Calculated properties

At the r²SCAN level, ZrNbSe₄ (space group I4̄m2) (-1.5% uniaxial strain parallel to [001]) shows a volume of 23.9 Å³/atom.
At the HSE level, In₂AlBSb₄ (space group Amm2) (remark: without LO-TO splitting) shows a highest zone-center phonon frequency of 489 cm-1.
At the HSE06+D3(BJ) level, Ta₂Se (space group P4/nmm) (remark: without LO-TO splitting) shows a highest zone-center phonon frequency of 234 cm-1.
At the rVV10 level, NbCdI₄ (space group C2/m) (remark: doubtful: the cells may be in different spin or electronic states, so their differences needn't come from the stated change) shows a volume of 34.7 Å³/atom.
At the vdW-DF2 level, SnGe5Si2 (space group Amm2) shows a formation energy of 0.08 eV/atom.
According to PET-MAD-S 1.6 (machine-learned potential), LaAu₅ (space group F4̄3m) has a formation energy of -0.53 eV/atom.
At the r²SCAN level, SrMgAgBi (space group F4̄3m) shows a density of 6.514 g/cm³, a mean distance to the nearest neighbour of 3.287 Å, a lattice constant a of 7.590 Å and a mean distance from the Mg site to its 8 nearest neighbours of 3.287 Å.
At the r²SCAN level, SrAl₂Te₄ (space group I422) shows a volume of 33.9 Å³/atom.